According to DFT (PBEsol), InAlO3 (space group R3m, #160) (ε_biax = -1.2% in the (0001) plane) has an atomic volume of 10.7 Å3/atom.